DFT results

SCAN run on Bi2FeScO6 in P4/mmm finished: spin polarization P close to the Fermi level = -82.51 %
PET-OMat-S (machine-learned potential) run on Ca3NbN3 in Cmcm finished: Voigt–Reuss–Hill shear modulus = 43.39 GPa, polycrystalline Young's modulus (Hill) = 109.7 GPa, isotropic Poisson ratio (VRH) = 0.264, polycrystalline longitudinal sound velocity = 6.223 km s⁻¹, transverse wave speed c_T in a polycrystalline solid = 3.523 km s⁻¹, Debye temperature from elastic constants = 450.9 K
BEEF-vdW run on V3BC3 in Imm2 finished: formation energy = -0.03 eV/atom
r2SCAN meta-GGA run on copper(II) chloride, atomically thin sheet, +1.2% in-plane uniaxial strain perpendicular to the shortest lattice vector finished: ionization energy = 7.11 eV
r²SCAN+SOC run on Ta2Nb3 in I4/mmm finished: formation energy = 0.00 eV/atom
r2SCAN meta-GGA run on NiAgIr6 in P4/mmm, on the lattice of PtAgIr6 finished: avg. NN distance r_NN = 2.699 angstrom, average distance from the Ni site to its 12 nearest neighbors = 2.705 angstrom
r²SCAN+rVV10 run on CaLa2MnO6 in R-3 finished: largest local magnetic moment (spin contribution) = 2.626 μB, local orbital moment on the most magnetic species = -0.019 μB
r²SCAN+D3(BJ) run on NbVI6 in P-31m, +0.75% uniaxial strain along [11-20] finished: unit-cell parameter c = 6.514 angstrom, mass density = 5.186 g/cm^3, avg. NN distance r_NN = 2.801 angstrom, shortest Nb nearest-neighbour distance = 2.799 angstrom, longest Nb bond length in the first coordination shell = 2.800 angstrom, average transverse strain = -0.111 %
HSE06 hybrid DFT run on C10H22MnN4O16P4 in P-1, pressurized to 5 GPa finished: net magnetic moment μ = 0.09 μ_B/atom
PBE0-1/3 run on C30H18 in P21/c, at 2 GPa finished: calculated minimum vertical band gap = 4.323 eV
r2SCAN meta-GGA run on HfNi7 in P-6m2 finished: N(E) within ~0.2 eV of E_F = 1.317 states/eV per atom, spin polarization P close to the Fermi level = -72.95 %, largest local magnetic moment (spin contribution) = 0.733 μB
r2SCAN meta-GGA run on Y6WO12 in R-3, pressurized to 12 GPa finished: median optical excitation energy = 9.511 eV
r²SCAN-L run on In2Ga2AsSb3 in R-3m, -1.5% strain applied along the [0001] axis finished: cell volume per atom = 24.8 A^3/atom
r2SCAN meta-GGA run on Ta2W3Al2 in R-3m finished: bulk modulus = 215 GPa
DFT (PBEsol) run on ScLaSe3 in P2_1/m finished: lowest q = 0 optical phonon frequency ν_opt (minus sign if imaginary) = 37.60 cm^-1
PET-OMat-S (machine-learned potential) run on CrMo7 in P4/mmm finished: lowest q = 0 optical phonon frequency ν_opt (minus sign if imaginary) = 137.5 cm^-1